GAM predicts that IrRh2CoAl4 (R-3m) has an atomic volume of 13.1 Å³ per atom. HSE06 gives monoclinic Ba4PtAu (C2/m, #12) an atomic volume of 48.8 Å³ per atom.